DFT results

DD-RSH-CAM predicts that titanium replacing zirconium in ferroelectric orthorhombic zirconia (remark: this method missed its lab check) has a lowest charge state that is stable of -2 e. HSE06 + Boltzmann transport with a constant relaxation time gives Li2AuGe (F-43m) (r2SCAN structure) (remark: the same calculation in r2SCAN missed its lab check on Hall coefficients for a constant mean free path) an ordinary Hall effect (OHE) coefficient at 295 K (weak field, negative for electrons) of 1.89 ×10⁻¹⁰ m³/C. HSE06 on r2SCAN geometries gives an O atom (bonded to 1 In and 2 Zn; 2.22 Å from the defect) at an O vacancy (charge +2; the missing O was bonded to 3 In and 2 Zn; nearest metals In at 2.0 Å, In at 2.4 Å, Zn at 2.5 Å, Zn at 2.7 Å and In at 2.7 Å) in amorphous In-Zn oxide (In:Zn = 1:1) (remark: such values missed their lab check; a learned potential made the glass) a ¹⁷O C_Q of 4.31 MHz. r2SCAN-D4/SMD//B3LYP-D4 with no outer waters predicts that [Al(H2O)6]^3+ + H2NSO3^- <=> [Al(H2NSO3)(H2O)5]^2+ + H2O (aqueous) (ligand, in any protonation state: sulfamate) (remark: the same calculation in ωB97M-V/SMD missed its lab check; the method's mean absolute error on like measurements is 8.8 log units) has a log10 of the complex formation constant at 25 °C of 4.5. PBE0-D3(BJ)//ωB97X-D3(BJ) predicts that the gas-phase electron-impact dissociative ionization SrS + e⁻ → Sr⁺ + S + 2e⁻ (remark: not checked against measurements) has an Eth (thermochemical, 0 K) of 9.28 eV. rev-vdW-DF2 predicts that the reaction NiCl* → Ni* + Cl* on Al/Ni-terminated NiAl(110) (remark: this method puts whole depositions too far uphill) has a ΔEr (each adsorbed species calculated separately) of 0.40 eV. PBEsol ΔSCF on r2SCAN+rVV10 geometries predicts that a C atom (bonded to 3 H and C; one of 2 alike) of intact adsorbed acetone on bare Ir(111) (coverage 0.98 per nm²) (remark: not checked against measurements) has a core-level C 1s binding-energy shift (relative to C bonded to 3 H and C in gaseous acetone, after adding the adsorbate-free surface's work function) of -0.87 eV. HSE06 ΔSCF on r2SCAN geometries gives an In atom (neighbours O at 2.11, 2.14, 2.19, 2.19, 2.23 and 2.35 Å; nearest metal Ga at 3.03 Å) in amorphous 5:1:3 indium-gallium-zinc oxide (defect-free, quenched sample 1) (remark: not checked against measurements; a learned potential made the glass) an In 3d XPS binding energy shift vs. the mean over In atoms in the defect-free film of -0.10 eV. r2SCAN with HSE06 band edges predicts that nitrogen replacing oxygen in normal spinel magnesium aluminate (in the growth that favours it most, with chemical potentials relative to the elements of -1.03 eV for N and -4.13 eV for O) (remark: not checked against measurements) has a formation energy in the +2 charge state with the Fermi level at the valence band maximum of 0.30 eV, a formation energy in the +1 charge state with the Fermi level at the valence band maximum of 1.42 eV, a formation energy in the 0 charge state with the Fermi level at the valence band maximum of 3.06 eV, a formation energy in the -1 charge state with the Fermi level at the valence band maximum of 5.96 eV and a formation energy with the Fermi level at midgap of 2.37 eV. r2SCAN+rVV10 gives monoclinic ZrO2 (P21/c) with uncompensated O vacancies on 4.69% of O sites (stress-free, Zr32O61 cell) a monoclinic angle β of 98.9 deg and a V per cation of 34.83 Å^3. transition-state theory on ωB97M-V//PBE0-D3(BJ) predicts that the gas-phase reaction GeH3(vinyl) → GeH2 + C2H4 (remark: not checked against measurements) has a log10 of the HPL rate constant k∞ in s⁻¹ at 200 °C of -13.1, a log10 of the HPL rate constant k∞ in s⁻¹ at 300 °C of -8.4 and a log10 of the HPL rate constant k∞ in s⁻¹ at 400 °C of -5.1. PBE0-D3(BJ)/SMD//B3LYP-D4 predicts that the breaking of the Si-O bond in a cluster model of SiO2, Si(OSiH3)2(OCH3)-OSiH3, on reaction with HF in the aqueous phase (3 further explicit waters, etchant at 1 mol/L, associative path) (remark: this method missed its lab check) has a ΔG‡ at 25 °C (maximum rise in G from the reactants or any prior minimum) of 70.7 kJ mol⁻¹ and a base-10 logarithm of the per-bond Eyring rate in s⁻¹ at 25 °C and an etchant concentration of 1 mol L⁻¹ of 0.4.